DFT results

Formula & System & Functional & Rh-O separation at the saddle point for the dissociating bond [angstrom] & abs(ν_imag) at the TS, rigid slab [1/cm] & net Bader charge of the adsorbate at the transition state [e] & E_ZPE(TS) − E_ZPE(IS) [eV] \\
\hline
reaction Rh(acac)(CO)2* → Rh(CO)2* + acac* on Rh(211) precovered with 1.7 acac per nm² & 1.78 nm² cell, acac: acetylacetonate & rev-vdW-DF2 & 2.88 & 49 & -0.96 & -0.10 \\